According to DFT (r2SCAN), Rb2KInF6 in P4_2/mmc has a formation energy from the elements of -2.9 eV atom⁻¹.
At the r2SCANh level, NaZnAlN2 in P3m1 shows a formation energy from the elements of -0.7 eV atom⁻¹.
At the DFT (r2SCAN) level, Lu2ZrSbO4 in P4/mmm shows a formation energy from the elements of -3.2 eV atom⁻¹.
According to DFT (PBE), KCd4P3 in P4/mmm has a formation energy from the elements of -0.2 eV atom⁻¹.
According to DFT (r2SCAN), NaB2CO5 in P1 has a formation energy from the elements of -2.1 eV atom⁻¹.
At the DFT (r2SCAN) level, La5Pt2In4 in Pbam shows a formation energy from the elements of -0.9 eV atom⁻¹.
At the DFT (PBEsol) level, D019 Co3Pt in P63/mmc shows a formation energy from the elements of -0.1 eV atom⁻¹.
At the DFT (r2SCAN) level, BaPtF4 in I4/mcm shows a formation energy from the elements of -2.7 eV atom⁻¹.
According to DFT (PBE), ScTiTaB6 in P-6m2 has a formation energy from the elements of -0.9 eV atom⁻¹.
According to DFT (PBE), MgTiOsPt in F-43m has a formation energy from the elements of -0.6 eV atom⁻¹.
At the HSE06+D3 level, MnNbS3 in R32 shows a formation energy from the elements of -1.0 eV atom⁻¹.
At the DFT (r2SCAN) level, VFeCoBe in F-43m shows a formation energy from the elements of -0.2 eV atom⁻¹.
According to DFT (r2SCAN), Zn3SnO2N2 in Pm has a formation energy from the elements of -0.8 eV atom⁻¹.
At the DFT (r2SCAN) level, Ba3CuMnSbO9 in Cmc21 shows a formation energy from the elements of -2.2 eV atom⁻¹.
According to r2SCAN+rVV10, Li2ZrP2 in P-3m1 has a formation energy from the elements of -1.1 eV atom⁻¹.
According to DFT (PBE), SrLaRh in P-3m1 has a formation energy from the elements of -0.3 eV atom⁻¹.
At the DFT (r2SCAN) level, LBO in C2 shows a formation energy from the elements of -2.5 eV atom⁻¹. In the lab, LiB3O5 (orthorhombic, Pna21) shows a formation enthalpy of -2335.9 kJ/mol (298 K).
At the DFT (PBE) level, Na12Zn4As3 in R3m shows a formation energy from the elements of -0.3 eV atom⁻¹.
According to r2SCAN+rVV10, Li3Mn4AgBi4 in P-4m2 has a formation energy from the elements of -0.2 eV atom⁻¹.
At the DFT (r2SCAN) level, IrOs2O6 in P4_2/mnm shows a formation energy from the elements of -1.0 eV atom⁻¹.
At the r2SCAN+U level, Mg2CrF6 in P2/m shows a formation energy from the elements of -3.4 eV atom⁻¹.
At the r2SCAN+rVV10 level, Li2MgSiSe4 in Pna21 shows a formation energy from the elements of -1.1 eV atom⁻¹.
At the DFT (r2SCAN) level, CuFeF6 in R-3 shows a formation energy from the elements of -2.1 eV atom⁻¹.
At the DFT (r2SCAN) level, Mg3Nb4O13 in P-1 (NM calculation) shows a formation energy from the elements of -2.9 eV atom⁻¹.